DFT results

Sc2TlC [P63/mmc, No. 194] by r2SCAN → formation energy -0.64 eV/atom